Calculated properties

1. Hg3Zn3Se3Te2S [P31m]: PBE formation energy -0.38 eV per atom